According to r²SCAN, the (100) surface of Ni3Pd5Ag (I4mm) has a surface energy of 1.30 J/m². At the r²SCAN level, Ti2RuO (P21/m) shows a density of 6.92 g/cm³, an energy above competing phases of 89 meV/atom, a cohesive energy of 6.36 eV/atom and a states at Fermi level of 0.29 per eV per atom. At the G0W0 from HSE06 with spin-orbit coupling level, HfAsTe (Immm) (start: HSE06) shows a margin of the class by G0W0 of 1.90 eV, an inversion energy by G0W0 (negative if inverted) of -1.90 eV and a lasting inversion energy by G0W0 of -1.90 eV. According to r2SCANh, Y2PrH6 (Immm) (remark: 4f levels left out) has a calculated band gap of 0.00 eV.